hybrid DFT (HSE06) gives the complex formed by C on the O site and C on the O site in beta-Ga2O3 (charge +1, spin 1/2, on the O site with 3 Ga at a mean 1.91 Å and the O site with 3 Ga at a mean 1.91 Å, about Ci symmetry, nucleus: O with 3 Ga at 1.83 to 1.92 Å, 2.9 Å from the atom with the most spin, mean of 2 alike) a ¹⁷O HFC principal value Aii (lowest in magnitude) of -4.77 MHz, a ¹⁷O principal hyperfine coupling constant (middle by magnitude) of -4.92 MHz, a ¹⁷O A-tensor eigenvalue of largest magnitude of -11.4 MHz and a core-polarization contribution to the ¹⁷O isotropic hyperfine coupling constant of 1.50 MHz.